First-principles data

* gaseous InCl2(hmds), name: (bis(trimethylsilyl)amido)dichloroindium: ωB97M-V//ωB97X-D3(BJ) In 5s share of the extra electron's orbital in the relaxed anion 36 %, In 5p share of the extra electron's orbital in the relaxed anion 26 %, Cl 3p share of the extra electron's orbital in the relaxed anion 19 %, N 2p share of the extra electron's orbital in the relaxed anion 8 %, share of the extra electron's orbital in the relaxed anion that lies outside the free atoms' occupied shells 6 %, root-mean-square radius of the extra electron's orbital in the relaxed anion 2.1 Å
* NbN (space group Fm-3m), under a constant hydrostatic pressure of 8 GPa, in tension along [111], other stresses relaxed, stress and strain counted from the hydrostatic state: r2SCAN (remark: in r2SCAN the structure is unstable, or nearly so, even before it's strained) distance between the Nb-N neighbours that the load stretches most (at 0% tensile strain) 2.188 Å, distance between the Nb-N neighbours that the load stretches most (at 1% tensile strain) 2.190 Å, distance between the Nb-N neighbours that the load stretches most (at 2.5% tensile strain) 2.192 Å, distance between the Nb-N neighbours that the load stretches most (at 5% tensile strain) 2.198 Å, distance between the Nb-N neighbours that the load stretches most (at 7.5% tensile strain) 2.204 Å, distance between the Nb-N neighbours that the load stretches most (at 10% tensile strain) 2.211 Å
* protonolysis reaction SiF₄(g) + H₂O₂(g) → SiF₃OOH(g) + HF(g): r2SCAN-D4//ωB97X-D3(BJ) reaction enthalpy at 298 K 51.8 kJ/mol
* trisilylamine adsorbed on a free monolayer of WS2, coverage 0.72 per nm², intact: r2SCAN+rVV10 net Bader charge on the adsorbate 0.01 e, vacuum level shift on adsorption -0.02 eV
* cubic BAs (space group F-43m), Zn on B's site, in its lowest form at each charge: r2SCAN (remark: not checked against measurements) isotropic principal value of the elastic dipole (positive if it expands the crystal) (charge -1, Fermi level at the valence band top) 12.4 eV
* amorphous Ta₃N₅ with one added K atom, electron chemical potential at midgap: HSE06 on r2SCAN geometries (remark: not checked against measurements; a learned potential made the glass) most stable charge state 1 e
* the gas-phase abstraction Ir(acac)3 + OH → Ir(CH3C(O)CHC(CH2)O)(acac)2 + H2O, acac: acetylacetonate: ωB97M-V//ωB97X-D3(BJ) (remark: this method missed its lab check on transition metals' reaction enthalpies) reaction enthalpy at 298 K -94.0 kJ/mol, Gibbs energy of reaction at 100 °C and 1 bar -100.2 kJ/mol, Gibbs energy of reaction at 200 °C and 1 bar -102.4 kJ/mol, Gibbs energy of reaction at 300 °C and 1 bar -104.7 kJ/mol, Gibbs energy of reaction at 400 °C and 1 bar -107.0 kJ/mol
* Ta at the Σ5 (210)[001] symmetric tilt grain boundary in bcc W, one solute atom per 0.90 nm²: PBEsol (remark: only its sign in r2SCAN was checked against measurements) Rice-Wang change in the work of separation per solute atom (negative if embrittling) (solute left where the cleavage finds it) 0.06 eV
* 4H-silicon carbide (space group No. 186), fluorine–boron defect pair (Fᵢ–B_{C}), 4H polytype, charge -1, spin 1/2, on the quasi-cubic site of C, about Cs symmetry, nucleus: Si with 3 C at 1.87 to 1.90 Å and 1 B at 1.91 Å, 1.91 Å from the atom with the most spin: HSE06 (remark: this charge is never the stable one; the isotropic part lacks core polarization) isotropic ²⁹Si hyperfine coupling a -19.7 MHz, axial ²⁹Si hyperfine coupling b (A∥ = a + 2b) -8.23 MHz
* SiO₂ with an underlying Si₃N₄ layer, N atom (bonded to 1 H at 1.01 Å and 2 Si at 1.71 to 1.75 Å; 5.1 Å from the defect's centre; 2.9 Å into the amorphous Si3N4 from the other interface) at an N vacancy (charge 0; spin moment 1 μB; 5.8 Å into the amorphous Si3N4 from the interface) in a stack: PBEsol ΔSCF on HSE06 geometries (remark: atoms' shifts narrowly missed their lab check; one small model of the interface; atoms move off their sites; a lower structure may be missing) initial-state part of the N 1s shift (relative to the same atom without the defect) 0.15 eV, final-state (screening) part of the N 1s shift (relative to the same atom without the defect) -0.05 eV
* normal As–As bond plus one extra O atom near the interface of Al₂O₃ with As-terminated GaAs(001), 1.0 Å below the upper Al₂O₃/As-terminated GaAs(001) interface (interface 1), in the GaAs: r2SCAN (remark: one site in one model; the passivant doesn't stay bonded at the defect; includes a wider rearrangement of the stack; not checked against measurements) binding energy (positive if bound) relative to a free O atom (Fermi level at mid-gap of GaAs) 5.21 eV, binding energy (positive if bound) relative to a free O atom (Fermi level at the CBM of GaAs) 6.06 eV
* F-43m GaAs host with titanium incorporated at 3.12% of the gallium lattice positions (6.9×10²⁰ cm⁻³), non-SOC calculation, ordered array of charge-neutral dopants, undoped r2SCAN cell parameters, dopant point group -42m: r2SCAN (remark: not checked against measurements; another form is close in energy, and other methods may prefer it; other states lie between the host-like edges) computed change in the band gap on doping (between the host-like band edges) 0.159 eV
* beta-silicon nitride, lead dopant on a silicon site, charge state q = 0: HSE06 (partly with r2SCAN force constants) + T-matrix (remark: not checked against measurements; this method makes the pure crystal's conductivity far too high) lowest resonant phonon-scattering frequency (sharp or broad, from the scattering phase shifts) 2.6 THz
* amorphous In-Ga-Zn oxide (In:Ga:Zn = 2:1:2), O atom (bonded to 2 In and 2 Zn; 3.55 Å from the defect) at an O vacancy with one H 2.1 Å away (charge -1; as H on metal; the missing O was bonded to 3 In and 1 Zn; the metals nearest to the vacant site are Zn at 1.7 Å, In at 1.7 Å, In at 2.1 Å, In at 2.6 Å and Zn at 3.6 Å): HSE06 on r2SCAN geometries (remark: such values missed their lab check; a learned potential made the glass; it may ionize in a larger cell; metals trap two of the electrons, and in HSE06 such forms are almost never as stable as charge +1) quadrupole coupling C_Q of ¹⁷O 1.54 MHz
* Hf(NMe2)4 adsorbed on bare anatase TiO2(001), coverage 0.78 per nm², intact: rev-vdW-DF2//r2SCAN+rVV10 (remark: not checked against measurements; the real surface's reconstruction is left out; the surface is metastable, as it has a lower form; at best metastable, as a reacted form is lower in r2SCAN+rVV10; a bond of the surface opens) adsorption energy (negative if bound) -3.99 eV
* monoclinic hafnium oxide (space group No. 14), zirconium–lanthanum defect pair (Zr_{Hf}–La_{Hf}), spin magnetic moments of 3 and 2 μB in charge states +2 and +1, respectively: HISS (remark: the host itself traps this carrier about as well; this method missed its lab check) transition level above valence band (+2/+1) 0.76 eV, transition level below conduction band (+2/+1) 5.82 eV
* reaction MoO2(acac)2* → MoO2(CH3C(O)CC(CH3)O)(acac)* + H* on Mo(110) precovered with 1.1 acac per nm², 1.75 nm² cell, acac: acetylacetonate: harmonic transition-state theory on RPBE//rev-vdW-DF2 (remark: the barrier may be far too high, as the path may not begin at the reactant's lowest pose; the search may have missed a lower arrangement of the layer; may be too fast, as any rise to the separated fragments isn't counted) log10 of the reaction probability per collision from the gas (300 °C, if the layer doesn't block it) 0.0
* InGaZnO₄ (IGZO) (space group No. 10), rhenium dopant on a gallium site, S = 3/2 center in charge state +1, symmetry close to C1, host with ordered rows of Ga and Zn: DD-PBE0 on HSE06 geometries net spin on all the Ga atoms 0.04 electrons, net spin on all the In atoms 0.02 electrons, net spin on all the O atoms 0.70 electrons, net spin on all the Re atoms 2.21 electrons, net spin on all the Zn atoms 0.04 electrons
* protonolysis reaction MoF₅I(g) + HI(g) → MoF₄I₂(g) + HF(g): PW6B95-D3(BJ)//ωB97X-D3(BJ) (remark: the same calculation in ωB97M-V missed its lab check on activation energies) activation enthalpy at 298 K (from separated reactants, singlet path) 76.1 kJ/mol
* NiF₂ (bulk) (space group P42/mnm), etch reaction NiF2(s) + 2 Hhfac(g) → Ni(hfac)2(g) + 2 HF(g): RPBE//r2SCAN+rVV10 (remark: only r2SCAN+rVV10 has a lab check's verdict; a structure isn't fully relaxed; another spin state is close in energy) overall reaction energy per atom removed -0.03 eV
* (111) CdF₂, ligand transfer F* + TiCl4 → Cl* + TiFCl3, which hands Cl to a top Cd atom (originally bonded to 7 F), cell area 1.50 nm²: RPBE//r2SCAN+rVV10 (remark: not checked against measurements) energy of the most strongly bound state found (relative to the separated reactants) -0.58 eV, reaction energy (from the most strongly bound state found to the separated products) -0.19 eV
* α-quartz germanium dioxide, nitrogen–nitrogen defect pair (N_{O}–N_{O}), energetically preferred configuration in each charge state: r2SCAN (remark: the pair may not be bound; not checked against measurements) lowest principal value of the elastic dipole (positive if it expands the crystal) (charge -2, Fermi level at the valence band top) -1.9 eV, middle principal value of the elastic dipole (positive if it expands the crystal) (charge -2, Fermi level at the valence band top) 1.6 eV, highest principal value of the elastic dipole (positive if it expands the crystal) (charge -2, Fermi level at the valence band top) 2.0 eV
* Ge (germanium) (space group No. 227), ordered alloy with Ga substituting for 1 of 16 Ge atoms, cell formula Ge₁₅Ga, SG F4̄3m, charge 0, shear plane (111), shear direction [112̄], other σ_ij = 0: r2SCAN distance between the Ge-Ga neighbours that the load stretches most (at 0% shear strain) 2.431 Å, distance between the Ge-Ga neighbours that the load stretches most (at 1.4% shear strain) 2.432 Å, distance between the Ge-Ga neighbours that the load stretches most (at 3.5% shear strain) 2.436 Å, distance between the Ge-Ga neighbours that the load stretches most (at 7% shear strain) 2.441 Å, distance between the Ge-Ga neighbours that the load stretches most (at 10.5% shear strain) 2.450 Å, distance between the Ge-Ga neighbours that the load stretches most (at 14% shear strain) 2.459 Å
* H diffusion away from the bulk at the Al-terminated NiAl(100) surface, re-emergence of the weakest-bound H (10.6 nm⁻², 7/cell) from the most stable site up to 2.15 Å under the surface to the most stable surface site, other adatoms remaining on top, no tunneling: BEEF-vdW + harmonic transition-state theory on rescaled rev-vdW-DF2 geometries and vibrations (remark: not checked against measurements) log10 of the rate constant in s⁻¹ (200 °C) 12.5, log10 of the rate constant in s⁻¹ (300 °C) 12.7, log10 of the rate constant in s⁻¹ (400 °C) 12.8